DFT results

the reaction SiH2I2* → SiHI2* + H* on Si-terminated CoSi2(111) by r2SCAN+rVV10//rev-vdW-DF2 (remark: the same calculation in rev-vdW-DF2 missed its lab check; the saddle is mainly another motion than the bond's breaking) -> Ea from the adsorbed reactant 0.27 eV, apparent activation energy relative to the gas-phase reactant -0.27 eV
AlHI2 adsorbate on the Al/Co-terminated CoAl(110) facet by rev-vdW-DF2 (remark: an adsorbate has partly split; some starts fell apart, so it may be short-lived) -> change in zero-point vibrational energy (ZPVE) upon adsorption 0.02 eV, q_Bader(ads) 0.13 e, adsorption-induced work function shift Δφ for a surface area of 0.91 nm² per adsorbate -0.37 eV, highest harmonic vibrational frequency of the adsorbate 1881 cm-1
splitting of a free HfHCl3 molecule into neutral HfHCl2 and Cl fragments by CCSD(T)//ωB97X-D3(BJ) (remark: not checked against measurements) -> bond dissociation energy D_0 5.39 eV
gaseous SnCl3(NEt2), name: trichloro(diethylamido)tin by ωB97M-V//ωB97X-D3(BJ) -> Cl 3p contribution to the orbital occupied by the extra electron at the optimized anion geometry 36 %, Sn 5s contribution to the orbital occupied by the extra electron at the optimized anion geometry 30 %, Sn 5p contribution to the orbital occupied by the extra electron at the optimized anion geometry 18 %, N 2p contribution to the orbital occupied by the extra electron at the optimized anion geometry 9 %, RMS orbital radius of the additional electron in the relaxed negative ion 2.3 Å
Al-Zr compound Al3Zr (I4/mmm), vacancy-mediated Al self-diffusion jump, initial site Al 4c, final site Al 4e, hop distance 2.95 Å, jump vector [0, -0.5, -0.13] in crystal coordinates, Strukturbericht D0_23 by r2SCAN + a wind-force scattering model (remark: this method missed its lab check; the scattering model may not suit this case; its sign is often wrong in transition metals) -> electron-wind parameter K = ρZ_wind for I ∥ jump vector, counted negative when the wind drives the atom along the electron flow -76 μΩ·cm, wind-force parameter K = Z*w ρ for c-axis current (negative when the electron wind pushes the atom along the electron flow) -99 μΩ·cm, wind-force coefficient K, product of the wind effective valence and the resistivity, with current normal to the c axis (negative = pushed with the electron flow) -49 μΩ·cm
the Cu vacancy on Al-terminated C2/m CuAl(11-1), top atoms shifted to the lowest form found in the cut's own cell, cell with β = 125° by RPBE + transition-state theory with r2SCAN vibrations (remark: the same calculation in r2SCAN missed its lab check on pure metals' adatoms; a lower path may exist; another, rearranged cut of this plane is lower; this form of the face wouldn't be stable in equilibrium) -> log₁₀(D⊥ / cm² s⁻¹) of the defect at 300 °C, perpendicular to [1-10] -13.4
gaseous AlCl2(OCH2CF3), name: dichloro(2,2,2-trifluoroethoxo)aluminium by PBE0-D3(BJ)//ωB97X-D3(BJ) (remark: not checked against measurements) -> vertical ionization potential 10.74 eV, adiabatic ionization energy (AIE) 10.31 eV, adiabatic electron affinity EA_ad 1.30 eV, VDE (anion) 2.96 eV
(0001) slab in vacuum with 10 cation layers cleaved from bulk wurtzite AlN (space group P6_3mc), 2×2 cell (33 Å²), adsorbed ion pairs at 3 per cell, F⁻ on the positive face, H⁺ on the negative face by r2SCAN+rVV10 (remark: not checked against measurements) -> mean cation–anion bond length in cation layer 7 (numbered from the positively polarized face) 1.889 Å, mean cation–anion bond length in cation layer 8 (numbered from the positively polarized face) 1.890 Å, mean cation–anion bond length in cation layer 9 (numbered from the positively polarized face) 1.890 Å, mean cation–anion bond length in cation layer 10 (numbered from the positively polarized face) 1.876 Å
Si(001)-2×1, otherwise covered with H, at +1.5% in-plane strain, reaction Cl* + H* → HCl(g) (recombinative desorption) with one atom from each of two neighbouring top atoms that aren't dimerised (SiH-Cl and SiH-H), 2.44 nm² surface cell by ωB97M-V//r2SCAN+rVV10 with a CCSD(T) cluster correction (remark: r2SCAN+rVV10 missed its lab check on barriers; a lower path may exist) -> forward reaction barrier, Ea,fwd 2.41 eV, reverse barrier height with respect to the products in their adsorbed state 1.58 eV
one Li atom on free-standing single-layer trigonal-prismatic (1H) MoS2 with one top-face S vacancy, at 2% biaxial tensile strain by rev-vdW-DF2 on r2SCAN+rVV10 geometries (remark: the same calculation in r2SCAN+rVV10 missed its lab check) -> Eb at the lowest-energy site, relative to the free atom (positive = bound) 2.62 eV, energy at the penetration transition state, referenced to the free atom 1.74 eV, ΔE at the most stable site, relative to an adatom on the defect-free sheet -0.59 eV, transition-state energy for passing through the sheet, relative to an adatom on the pristine sheet 3.77 eV
gallium arsenide GaAs (F-43m), Cu_Ga substitutional defect at a 30° Shockley partial with Ga core, Burgers vector 1/6⟨112⟩, line along ⟨110⟩, glide plane (111), core structure: glide set, with its core atoms paired along the line, one defect per 16.0 Å of line by r2SCAN (remark: not checked against measurements) -> Fermi level above the bulk VBM at which the defect in the bulk changes between charge states +1 and 0 0.01 eV, Fermi level above the bulk VBM at which the defect in the bulk changes between charge states 0 and -1 0.12 eV, Fermi level above the bulk VBM at which the defect in the bulk changes between charge states -1 and -2 0.40 eV
amorphous In2O3, O atom (bonded to 3 In at 2.08 to 2.30 Å), defect-free, quenched sample 3 by r2SCAN with semicore states (remark: such values missed their lab check; a learned potential made the glass; the sign means little, as η is near 1) -> ¹⁷O quadrupolar coupling constant C_Q 5.86 MHz
isolated Cu adatom on Cu(100) with in-surface In at a concentration of 1/4 ML by transition-state theory on RPBE with r2SCAN+rVV10's prefactor (remark: not checked against measurements; the adatom is metastable, as it's lower once it enters or rearranges the surface; the added element's arrangement is assumed; the prefactor is assumed, and may be tenfold off) -> adatom-surface atom exchange rate per path at 25 °C 5.2e+08 s⁻¹, adatom-surface atom exchange rate per path at 100 °C 3.4e+09 s⁻¹, adatom-surface atom exchange rate per path at 250 °C 2.9e+10 s⁻¹, adatom-surface atom exchange rate per path at 400 °C 9.6e+10 s⁻¹
isomerization of cyclic CCCHCHCH(ads) to CCHCHCHC(ads) over Al/Ni-terminated NiAl (110) by RPBE//rev-vdW-DF2 (remark: not checked against measurements) -> reaction energy with each species adsorbed separately -0.02 eV
MoN (Pnma), Si on Mo's site, rich limits set by the pure elements or spontaneous vacancies, ignoring other compounds by RPBE on r2SCAN geometries (remark: not checked against measurements; the perfect host can distort, which makes this less sure; may not be converged with the cell's size) -> E_sol(Si), Mo-rich, μ_Si = E_bulk(Si) 1.70 eV, E_sol(Si), N-rich, μ_Si = E_bulk(Si) 1.26 eV
h-BN monolayer, free-standing, with a 21.8° tilt grain boundary of 5- and 7-membered rings with like-atom B-B bonds, and one Ru atom by r2SCAN+rVV10 (remark: not checked against measurements; assumes that the spin changes freely) -> energy barrier for penetration through the sheet from above, measured from the landing site 2.55 eV, penetration barrier from below, relative to the landing site 2.18 eV